Calculated properties

r²SCAN run on amorphous oxide with a metal composition of In:Ga:Zn = 3:1:1, Zn atom (bonded to 4 O; 3.66 Å from the defect) at interstitial H (charge -1; as H on metal; nearest metals Zn at 1.6 Å, In at 2.3 Å, In at 2.6 Å, Zn at 3.7 Å and Ga at 3.7 Å) (remark: not checked against measurements; a learned potential made the glass; usually not the lowest form at this charge; includes a lasting rearrangement of the glass; without the cell's charged background, about 0.2 eV higher per unit of positive charge; with the core hole its sign may differ) finished: initial-state zinc 1s core-electron binding energy minus its mean value in the film without defects = 0.04 eV, initial-state zinc 1s core-electron binding energy minus that of the same atom without the defect = 0.05 eV
r²SCAN run on amorphous oxide with a metal composition of In:Ga:Zn = 5:1:6, Zn atom (bonded to 4 O; 3.81 Å from the defect) at interstitial H (charge -1; as a hydroxyl; nearest metals Zn at 2.3 Å, Zn at 2.6 Å, In at 2.7 Å, In at 2.9 Å and In at 2.9 Å) (remark: not checked against measurements; a learned potential made the glass; it may ionize in a larger cell; metals trap two of the electrons, and in HSE06 such forms are almost never as stable as charge +1; includes a lasting rearrangement of the glass; without the cell's charged background, about 0.2 eV higher per unit of positive charge; with the core hole its sign may differ) finished: initial-state zinc 1s core-electron binding energy minus its mean value in the film without defects = 0.20 eV, initial-state zinc 1s core-electron binding energy minus that of the same atom without the defect = 0.29 eV
r²SCAN run on amorphous In-Ga-Zn oxide (In:Ga:Zn = 5:1:3), Zn atom (bonded to 4 O; 3.91 Å from the defect) at an O vacancy (charge +2; the missing O was bonded to 1 In and 3 Zn; nearest metals Zn at 2.2 Å, In at 2.2 Å, Zn at 2.3 Å, Zn at 2.3 Å and In at 2.8 Å) (remark: not checked against measurements; a learned potential made the glass; without the cell's charged background, about 0.2 eV higher per unit of positive charge; with the core hole its sign may differ) finished: initial-state zinc 1s core-electron binding energy minus its mean value in the film without defects = 0.38 eV, initial-state zinc 1s core-electron binding energy minus that of the same atom without the defect = 0.35 eV
r²SCAN run on amorphous oxide with a metal composition of In:Ga:Zn = 1:1:4, Zn atom (bonded to 4 O; 3.48 Å from the defect) at interstitial H (charge +1; as a hydroxyl; nearest metals Zn at 2.4 Å, Ga at 2.4 Å, Zn at 2.6 Å, In at 2.7 Å and Ga at 3.3 Å) (remark: not checked against measurements; a learned potential made the glass; includes a lasting rearrangement of the glass; without the cell's charged background, about 0.2 eV higher per unit of positive charge; with the core hole its sign may differ) finished: initial-state zinc 1s core-electron binding energy minus its mean value in the film without defects = 0.10 eV, initial-state zinc 1s core-electron binding energy minus that of the same atom without the defect = 0.14 eV
r²SCAN run on amorphous oxide with a metal composition of In:Ga:Zn = 1:3:6, Zn atom (bonded to 4 O; 3.77 Å from the defect) at an O vacancy holding one H (charge +1; as H on metal; the missing O was bonded to 1 Ga and 2 Zn; nearest metals Zn at 1.8 Å, Ga at 1.8 Å, Ga at 2.8 Å, Zn at 2.9 Å and Zn at 3.4 Å) (remark: not checked against measurements; a learned potential made the glass; without the cell's charged background, about 0.2 eV higher per unit of positive charge; with the core hole its sign may differ) finished: initial-state zinc 1s core-electron binding energy minus its mean value in the film without defects = 0.01 eV, initial-state zinc 1s core-electron binding energy minus that of the same atom without the defect = 0.05 eV
r²SCAN run on In-Zn-O in the amorphous phase (In:Zn at. ratio 1:5), Zn atom (bonded to 4 O; 3.86 Å from the defect) at interstitial H (charge -1; as a hydroxyl; nearest metals Zn at 2.4 Å, Zn at 2.4 Å, Zn at 2.5 Å, Zn at 2.6 Å and Zn at 2.6 Å) (remark: not checked against measurements; a learned potential made the glass; it may ionize in a larger cell; metals trap two of the electrons, and in HSE06 such forms are almost never as stable as charge +1; includes a lasting rearrangement of the glass; without the cell's charged background, about 0.2 eV higher per unit of positive charge; with the core hole its sign may differ) finished: initial-state zinc 1s core-electron binding energy minus its mean value in the film without defects = -0.34 eV, initial-state zinc 1s core-electron binding energy minus that of the same atom without the defect = -0.11 eV
r²SCAN run on amorphous In-Zn oxide (In:Zn = 1:3), Zn atom (neighbours O at 1.96, 1.96, 1.97 and 2.04 Å; nearest metal Zn at 3.00 Å), defect-free, quenched sample 6 (remark: not checked against measurements; a learned potential made the glass) finished: initial-state zinc 1s core-electron binding energy minus its mean value in the film without defects = -0.23 eV
r²SCAN run on amorphous oxide with a metal composition of In:Ga:Zn = 1:2:1, Zn atom (bonded to 4 O; 3.30 Å from the defect) at an O vacancy (charge +2; the missing O was bonded to 2 Ga and 1 Zn; nearest metals Ga at 1.9 Å, Zn at 2.3 Å, Ga at 2.6 Å, Zn at 3.2 Å and Zn at 3.2 Å) (remark: not checked against measurements; a learned potential made the glass; without the cell's charged background, about 0.2 eV higher per unit of positive charge; with the core hole its sign may differ) finished: initial-state zinc 1s core-electron binding energy minus its mean value in the film without defects = -0.04 eV, initial-state zinc 1s core-electron binding energy minus that of the same atom without the defect = -0.47 eV
r²SCAN run on amorphous Ga-Zn oxide (Ga:Zn = 1:1), Zn atom (bonded to 4 O; 3.04 Å from the defect) at an O vacancy holding one H (charge -1; as H on metal; the missing O was bonded to 2 Ga and 1 Zn; nearest metals Ga at 1.7 Å, Ga at 2.0 Å, Zn at 2.2 Å, Ga at 3.6 Å and Ga at 3.6 Å) (remark: not checked against measurements; a learned potential made the glass; metals trap two of the electrons; without the cell's charged background, about 0.2 eV higher per unit of positive charge; with the core hole its sign may differ) finished: initial-state zinc 1s core-electron binding energy minus its mean value in the film without defects = -0.35 eV, initial-state zinc 1s core-electron binding energy minus that of the same atom without the defect = -0.09 eV
r²SCAN run on Ga-Zn-O in the amorphous phase (Ga:Zn at. ratio 1:2), Zn atom (with a share of the trapped electrons; neighbours O at 1.90, 1.97 and 2.20 Å; nearest metal Zn at 2.37 Å; 2.38 Å from the defect) at interstitial H (charge -1; as a hydroxyl; nearest metals Zn at 2.4 Å, Zn at 2.4 Å, Ga at 2.5 Å, Zn at 2.9 Å and Zn at 3.1 Å) (remark: not checked against measurements; a learned potential made the glass; metals trap two of the electrons, and in HSE06 such forms are almost never as stable as charge +1; includes a lasting rearrangement of the glass; without the cell's charged background, about 0.2 eV higher per unit of positive charge; with the core hole its sign may differ) finished: initial-state zinc 1s core-electron binding energy minus its mean value in the film without defects = 0.60 eV, initial-state zinc 1s core-electron binding energy minus that of the same atom without the defect = 0.13 eV
r²SCAN run on amorphous Ga-Zn oxide (Ga:Zn = 5:1), Zn atom (bonded to 5 O; 3.56 Å from the defect) at an O vacancy holding one H (charge +1; as H on metal; the missing O was bonded to 3 Ga; nearest metals Ga at 1.9 Å, Ga at 2.0 Å, Ga at 2.3 Å, Ga at 3.4 Å and Ga at 3.4 Å) (remark: not checked against measurements; a learned potential made the glass; without the cell's charged background, about 0.2 eV higher per unit of positive charge; with the core hole its sign may differ) finished: initial-state zinc 1s core-electron binding energy minus its mean value in the film without defects = -0.20 eV, initial-state zinc 1s core-electron binding energy minus that of the same atom without the defect = 0.06 eV
r²SCAN run on amorphous In-Ga-Zn oxide (In:Ga:Zn = 1:4:1), Zn atom (bonded to 4 O; 2.60 Å from the defect) at an O vacancy holding two H (charge +2; as one H on metal and a hydroxyl; the missing O was bonded to 1 In, 1 Ga and 2 Zn; nearest metals Zn at 1.9 Å, Zn at 2.0 Å, Ga at 2.2 Å, In at 2.4 Å and Ga at 3.5 Å) (remark: not checked against measurements; a learned potential made the glass; the structure isn't a minimum in HSE06; without the cell's charged background, about 0.2 eV higher per unit of positive charge; with the core hole its sign may differ) finished: initial-state zinc 1s core-electron binding energy minus its mean value in the film without defects = 0.20 eV, initial-state zinc 1s core-electron binding energy minus that of the same atom without the defect = -0.03 eV
r²SCAN run on amorphous In-Zn oxide (In:Zn = 1:2), Zn atom (bonded to 4 O; 2.99 Å from the defect) at an O vacancy holding two H (charge 0; as two H on metals; the missing O was bonded to 1 In and 3 Zn; nearest metals Zn at 1.8 Å, In at 1.8 Å, Zn at 2.2 Å, Zn at 2.7 Å and In at 3.2 Å) (remark: not checked against measurements; a learned potential made the glass; with the core hole its sign may differ) finished: initial-state zinc 1s core-electron binding energy minus its mean value in the film without defects = -0.08 eV, initial-state zinc 1s core-electron binding energy minus that of the same atom without the defect = -0.04 eV
r²SCAN run on amorphous InGaZnO4 cooled from the melt at 3 K/ps, Zn atom (bonded to 4 O; 3.59 Å from the defect) at an O vacancy holding one H (charge +1; as H on metal; the missing O was bonded to 1 In, 1 Ga and 1 Zn; nearest metals Zn at 1.8 Å, In at 2.0 Å, Ga at 2.5 Å, Ga at 3.3 Å and In at 3.7 Å) (remark: not checked against measurements; a learned potential made the glass; without the cell's charged background, about 0.2 eV higher per unit of positive charge; with the core hole its sign may differ) finished: initial-state zinc 1s core-electron binding energy minus its mean value in the film without defects = 0.12 eV, initial-state zinc 1s core-electron binding energy minus that of the same atom without the defect = -0.07 eV
r²SCAN run on Ga-Zn-O in the amorphous phase (Ga:Zn at. ratio 1:5), Zn atom (neighbours O at 1.89, 1.94 and 2.07 Å; H at 1.66 Å; nearest metal Zn at 2.73 Å; 1.66 Å from the defect) at an O vacancy holding one H (charge +1; as H on metal; the missing O was bonded to 4 Zn; nearest metals Zn at 1.9 Å, Zn at 2.0 Å, Zn at 2.0 Å, Zn at 2.4 Å and Zn at 3.1 Å) (remark: not checked against measurements; a learned potential made the glass; without the cell's charged background, about 0.2 eV higher per unit of positive charge; with the core hole its sign may differ) finished: initial-state zinc 1s core-electron binding energy minus its mean value in the film without defects = 0.75 eV, initial-state zinc 1s core-electron binding energy minus that of the same atom without the defect = 0.75 eV
r²SCAN run on amorphous oxide with a metal composition of In:Ga:Zn = 2:1:2, Zn atom (bonded to 5 O; to 4 O without the defect; 3.80 Å from the defect) at an O vacancy (charge +2; the missing O was bonded to 3 In; nearest metals In at 2.3 Å, In at 2.4 Å, In at 2.5 Å, Zn at 3.2 Å and In at 3.4 Å) (remark: not checked against measurements; a learned potential made the glass; includes a lasting rearrangement of the glass; without the cell's charged background, about 0.2 eV higher per unit of positive charge; with the core hole its sign may differ) finished: initial-state zinc 1s core-electron binding energy minus its mean value in the film without defects = -0.06 eV, initial-state zinc 1s core-electron binding energy minus that of the same atom without the defect = -0.11 eV